First-principles data

[DFT-r2SCAN] rhombohedral Cu4Zn3Ga2 (R-3m, No. 166): G-modulus = 36 GPa, elastic modulus = 96 GPa
[DFT-r2SCAN] orthorhombic Sr2Pd3Sb2As (Immm, No. 71): G-modulus = 29 GPa, elastic modulus = 78 GPa
[r2SCAN+rVV10] monoclinic CsAuSnSe3 (C2/m, No. 12): G-modulus = 7 GPa, elastic modulus = 18 GPa
[r2SCAN+rVV10] monoclinic Rb3GdBr6 (C2, No. 5): G-modulus = 4 GPa, elastic modulus = 11 GPa